At the PBEsol on HSE06 geometries level, the F-Al pair (F_O–Al_Si) in zircon (ZrSiO4) (charge -1, spin 1/2, about Cs symmetry, nucleus: Al with 3 O at 1.70 to 1.71 Å and 1 F at 1.74 Å, part of the defect, 3.86 Å from the atom with the most spin) (remark: the sign means little, as η is near 1) shows a ²⁷Al quadrupolar coupling constant of 14.5 MHz.
According to rev-vdW-DF2, the band of the symmetric Mo-O stretch of O bonded to Mo and two Zr (mixed with the skeletal bend at Zr bonded to seven O; skeletal bend at Zr bonded to six O; one mode per cell) at the reacting site after the step O-H* + MoO2Cl2 → O-MoO2Cl* + HCl on hydroxyl-covered monoclinic ZrO2(001) with 7.5 bridged OH groups per nm² (in-plane cell area of 1.1 nm²) (remark: the product may have lower forms) has an avg. bond length (stretching bonds) of 2.002 Å.
According to ωB97M-V//ωB97X-D3(BJ), gaseous La(iPr)2 (name: diisopropyllanthanum) (remark: not checked against measurements) has an adiabatic ionization potential of 4.28 eV.
According to CCSD(T)//ωB97X-D3(BJ), the gas-phase ion-pair formation e⁻ + La(SiMe3)Cl2 → LaCl2⁻ + SiMe3⁺ + e⁻ (remark: not checked against measurements) has a thermodynamic threshold (T = 0 K) of 7.18 eV.
At the rev-vdW-DF2 on r2SCAN+rVV10 geometries level, Cr/1T-ZrS2 monolayer with one upper-face S monovacancy (one Cr atom, no substrate) (remark: the same calculation in r2SCAN+rVV10 missed its lab check) shows a transition-state energy for penetration relative to the free atom of -1.07 eV, an energy of the lowest-energy site referenced to the adatom on the pristine sheet of -0.08 eV and a transition-state energy for passing through the sheet, relative to an adatom on the pristine sheet of 1.94 eV.
According to HSE06 ΔSCF on r2SCAN+rVV10 geometries, an N atom (in C8H19N2OW; bonded to C and W) of the adsorbed product of the step O-W(NtBu)2(NMe2)* + H2O → O-W(NtBu)2(OH)* + HNMe2 (earlier: W(NtBu)2(NMe2)2 binds at O-H and loses NMe2 as HNMe2) on hydroxylated monoclinic HfO2(-111) surface (2.3 terminal OH/nm², 2.3 bridging OH/nm²) (θ = 0.76 nm⁻²) (remark: not checked against measurements; the product may have lower forms) has a core-level N 1s binding-energy shift (relative to N bonded to C and W in gaseous W(NtBu)2(NMe2)2) of 0.63 eV.
According to ωB97M-V/C-PCM//B3LYP-D4, HF2⁻ attack on the Si-O bond of Si(OH)2-O in the Si(OH)2O(SiH2O)4 ring, a cluster model of SiO2, in water (3 additional explicit H₂O, etchant at 1 mol L⁻¹, associative reaction path) (remark: this method missed its lab check; the change with temperature is unreliable; rough, as its top isn't a saddle) has a common logarithm of the transition-state theory (TST) rate per bond per second in 1 molar etchant at 80 °C of 4.9.
At the PBEsol level, P21/c monoclinic Hf0.5Zr0.5O2 with cation-site Gd (12.5%) and anion-site F (6.25%) (zero stress, one Hf14Zr14Gd4O60F4 special quasirandom structure (SQS)) (remark: not checked against measurements) shows a minimum pseudocubic lattice parameter of 5.183 Å, a second-longest pseudocubic lattice parameter of 5.224 Å and a largest of the three pseudocubic cell lengths of 5.336 Å.
According to RPBE, P interstitial migration in Ni [No. 225] (ferromagnetic, highest transition state on the 3D diffusion path, P with 6 Ni neighbors) has a lower local-mode energy ħω_⊥ of phosphorus transverse to the path (frozen host) of 41 meV and a higher vibrational energy ħω of P perpendicular to the migration path (host atoms fixed) of 73 meV.
According to r2SCAN+rVV10, ZrO2:(Sr,Nb) in the polar Pca2₁ phase, on 3.12% and 6.25% of cation sites respectively (zero external stress, single Zr29Nb2SrO64 SQS cell, concerted ferroelectric switching via tetragonal geometry) (remark: not checked against measurements) has a switching barrier Eb of 35.8 meV per formula unit, an energy difference between the reversed and initial states at fixed dopant positions of -5.2 meV per formula unit and a ferroelectric polarization Ps along c, half of the total reversal 2P_s of 53.6 μC/cm².
At the LAK on r2SCAN geometries level, Ia-3 In2O3 with 9.5×10²⁰ I atoms/cm³ occupying 2.08% of the O positions (without spin-orbit coupling, periodic arrangement of neutral dopant atoms, undoped bulk r2SCAN cell dimensions) (remark: not checked against measurements) shows a calculated mean energy of the lowest impurity band in the gap above the valence band edge of 0.15 eV, a calculated bottom of the lowest-lying impurity band within the bandgap, relative to the VBM of 0.10 eV, a calculated top of the lowest impurity band in the band gap, measured from the valence band maximum of 0.18 eV, a filling of the first impurity band in the gap of 100 %, a fraction on I of the lowest impurity band in the gap of 20 % and an I-neighbor share of the lowest in-gap impurity band of 4 %.
According to r2SCAN ΔSCF on r2SCAN+rVV10 geometries, an O atom (in C6H15O3Ti; bonded to H and Ti; accepting an H bond from O) of the adsorbed product of the step O-Ti(OiPr)3* + H2O → O-Ti(OH)(OiPr)2* + iPrOH (earlier: Ti(OiPr)4 binds at O-H and loses OiPr as iPrOH) on amorphous InGaZnO4 with 6.9 OH per nm² (coverage 0.86 per nm²) (remark: not checked against measurements; one small patch, and a learned potential made the glass; the surface is metastable, as it has a lower form; the product may have lower forms) has an EB(O 1s) − EB(O 1s of O bonded to 2 H in gas-phase H2O) of -3.99 eV, an O 1s binding-energy shift excluding final-state relaxation, relative to O coordinated to 2 H in gaseous H2O of -0.54 eV and a core-hole screening part of the O 1s CLS relative to O coordinated to 2 H in an isolated H2O molecule of -3.45 eV.
At the r2SCAN on HSE06 geometries level, Sr on Hf's site next to a vacancy of O in HfZrO4 [Pc] (polar orthorhombic phase, Hf and Zr in alternate (001) planes, charge +1, spin 1/2, on the O site with 2 Hf and 1 Zr at a mean 2.11 Å, about C1 symmetry, nucleus: O with 2 Zr at 2.07 to 2.09 Å, 1 O at 2.20 Å, 1 Sr at 2.65 Å and 1 Hf at 2.83 Å, with the most spin) (remark: this charge is never the stable one) shows a ¹⁷O quadrupolar coupling constant CQ of -7.62 MHz and a ∫(ρ↑ − ρ↓) dV over the atom's Voronoi cell of 0.461 electrons.
At the HSE06 on r2SCAN geometries level, substitutional S on the N site at a pure-edge threading dislocation (b = a) in AlN [No. 186] (Burgers vector 1/3⟨11-20⟩, line along [0001], glide plane (1-100), core structure: 4 ring, one defect per 10.0 Å of line) (remark: the same calculation in r2SCAN missed its lab check in Si; the clean core has a lower form, which was corrected for; the core shifts or is rebuilt, so it depends on the defects' spacing) shows a defect–dislocation interaction energy at defect charge q = +1, with attraction counted as positive of 2.46 eV.
At the optB88-vdW//rev-vdW-DF2 level, the reaction Cu(dmap)2* → Cu(CH3N(CH3)CH2C(CH3)O)(dmap)* + H* on Al/Cu-terminated η2-CuAl(001) (axes b < c < a) (dmap: 1-dimethylamino-2-propoxide) (remark: the same calculation in rev-vdW-DF2 missed its lab check; it probably has a faster way to split) shows a forward activation barrier from the adsorbed reactant of 1.87 eV and a TS energy vs. gas-phase reactant of -3.43 eV.
According to optB86b-vdW on r2SCAN geometries, a Ni-on-B substitution (Ni_B) in TaB2 [No. 191] (remark: not checked against measurements) has a solution energy of Ni relative to bulk Ni and bulk B of -0.51 eV.
According to PBEsol, Hf0.5Zr0.5O2:(Ga,P) in the polar Pca2₁ phase, on 3.12% and 3.12% of cation sites respectively (zero stress, one Hf15Zr15GaPO64 special quasirandom structure (SQS)) (remark: not checked against measurements) has a bulk modulus (Voigt–Reuss–Hill average) of 192 GPa and a Hill-averaged shear modulus of 92 GPa.
At the r²SCAN level, an O atom (bonded to 3 In and 1 Ga; 3.51 Å from the defect) at an O vacancy holding two H (charge +2; as one H on metal and a hydroxyl; the missing O was bonded to 3 Ga; nearest metals Ga at 1.9 Å, Ga at 2.0 Å, Ga at 2.4 Å, In at 3.3 Å and Ga at 3.3 Å) in a-In-Ga-O (cation ratio In:Ga = 1:1) (remark: such values missed their lab check; a learned potential made the glass; the sign means little, as η is near 1) shows a ¹⁷O quadrupolar coupling constant C_Q of 1.40 MHz and a quadrupole asymmetry parameter η of 0.95.
According to PBE0-D3(BJ)//ωB97X-D3(BJ), an intermediate formed when ReF6 undergoes gas-phase ligand exchange with TiCl4 to yield ReClF5 and TiCl3F (doublet (S = 1/2), with the breaking bond not yet broken and the forming bond already formed) (remark: not checked against measurements; strong spin-orbit coupling is left out) has an enthalpy at 298 K with respect to the infinitely separated reactants of 45.7 kJ mol⁻¹.
At the r2SCAN+rVV10 level, the etch step CH3F(g) → CH3 (on 1 Mo) + F (on 1 Mo) (CH3F breaking its C-F bond) on bare β-Mo2N(001) (1.44 nm² cell) (remark: r2SCAN+rVV10's magnetism here may be an artefact; the surface is metastable, as it has a lower form) shows a zero-point vibrational energy correction to the reaction energy, separated reactants to product of -0.05 eV.
According to r2SCAN+rVV10, Nb_5/Ge(100)-p(2×2), clean, asymmetric dimers (lowest-lying isomer found, unreacted with the support) (remark: this method missed its lab check; an atom lies within the surface; rests on an intact structure that is metastable against reacting with the surface) has an E_form per atom (vs. bulk metal) of 0.91 eV, an average energy per atom needed to remove all atoms of the cluster from the surface to vacuum as free atoms of 5.85 eV and a ΔE of fission into supported clusters of size 3 and 2 of 1.21 eV.
At the PBEsol on HSE06 geometries level, the vacancy-Ga pair (v_Al–Ga_Al) in alpha-Al2O3 (charge -2, spin 1/2, about C1 symmetry, nucleus: Al with 6 O at 1.83 to 1.96 Å, 1.86 Å from the atom with the most spin) shows a ²⁷Al quadrupolar coupling constant of -2.24 MHz and a ∫(ρ↑ − ρ↓) dV over the atom's Voronoi cell of -0.004 electrons.
At the PBEsol level, Mg at the coincidence interface of Ru(0001) with N-terminated WC-type TaN(0001) (one solute atom per 1.01 nm², matched at 16:13 surface cells, rotated by 13.9°, TaN strained by 2.2% and 2.2%) (remark: the same calculation in r2SCAN missed its lab check; an idealized interface, with no sites tried inside the TaN; the fracture surfaces are metastable) shows a Rice-Wang change in work of separation per solute atom, solute on the Ru fracture surface (negative if embrittling) of 0.46 eV.
At the HSE06 ΔSCF level, a Ga atom (bonded to 5 O at 1.85 to 2.09 Å; 2.2 Å from the defect's centre; 3.2 Å into the amorphous InGaZnO4 from the interface) at interstitial H (charge +1; 1.0 Å into the amorphous InGaZnO4 from the interface) in a stack of amorphous InGaZnO4 capped with amorphous HfO2 (remark: atoms' shifts narrowly missed their lab check; one small model of the interface) shows a Ga 2p binding energy shift relative to the average inside the defect-free amorphous InGaZnO4 of 0.12 eV.